First-principles data

monoclinic Al16BAs15S48 in Cm
functional: HSE06
theoretical band gap including spin-orbit coupling: 1.91 eV

InAl7Te16O44 in P1
functional: r²SCANh
theoretical band gap including spin-orbit coupling: 3.99 eV
mass per unit volume: 5.10 g cm⁻³
decomposition energy (negative if stable): 9 meV per atom

Sr20LuAu7O32 in I-42m
functional: r²SCANh
theoretical band gap including spin-orbit coupling: 2.80 eV
mass per unit volume: 6.99 g cm⁻³
decomposition energy (negative if stable): 40 meV per atom

Sr8CdMn3Ge8O4S24 in I-4
functional: HSE06
theoretical band gap including spin-orbit coupling: 3.37 eV

monoclinic Bi8ZrSi7O28 in Cm
functional: r²SCANh
theoretical band gap including spin-orbit coupling: 2.96 eV
mass per unit volume: 6.43 g cm⁻³
decomposition energy (negative if stable): 100 meV per atom

La15YMo8O48 in Cm
functional: HSE06
theoretical band gap including spin-orbit coupling: 5.00 eV
mass per unit volume: 5.31 g cm⁻³
decomposition energy (negative if stable): 64 meV per atom

triclinic Mg7GeSb8F40 in P1
functional: HSE06
theoretical band gap including spin-orbit coupling: 5.35 eV

triclinic Mg8Cd16OSe15S8 in P1
functional: HSEsol
theoretical band gap including spin-orbit coupling: 2.07 eV
mass per unit volume: 4.72 g cm⁻³
decomposition energy (negative if stable): 86 meV per atom

monoclinic PbMg7Cd16Se16S8 in Pm
functional: HSEsol
theoretical band gap including spin-orbit coupling: 1.72 eV
mass per unit volume: 4.84 g cm⁻³
decomposition energy (negative if stable): 57 meV per atom

SrBe8Cd7Sn16P32 in P-4
functional: r²SCANh
theoretical band gap including spin-orbit coupling: 1.63 eV
mass per unit volume: 4.38 g cm⁻³
decomposition energy (negative if stable): 62 meV per atom

monoclinic SrTi8Sn15O32 in Cm
functional: r²SCANh
theoretical band gap including spin-orbit coupling: 1.80 eV
mass per unit volume: 5.37 g cm⁻³
decomposition energy (negative if stable): 51 meV per atom

CaMg7In8Se16S4 in P3m1
functional: HSE06+D3
theoretical band gap including spin-orbit coupling: 1.55 eV
mass per unit volume: 4.81 g cm⁻³
decomposition energy (negative if stable): 43 meV per atom

rhombohedral ordered LiTa0.125Nb0.875O3 in R3
functional: HSE06
theoretical band gap including spin-orbit coupling: 5.51 eV

Hg7Zn24GeSe32 in Cm
functional: HSE06
theoretical band gap including spin-orbit coupling: 1.12 eV
mass per unit volume: 5.86 g cm⁻³
decomposition energy (negative if stable): 24 meV per atom

trigonal PbMg17Zn18Se18S18 in P3m1
functional: r²SCANh
theoretical band gap including spin-orbit coupling: 2.47 eV
mass per unit volume: 3.80 g cm⁻³
decomposition energy (negative if stable): 39 meV per atom

triclinic Sr3HgGa8(SeO3)16 in P1
functional: HSE06
theoretical band gap including spin-orbit coupling: 4.17 eV
mass per unit volume: 4.79 g cm⁻³
decomposition energy (negative if stable): 3 meV per atom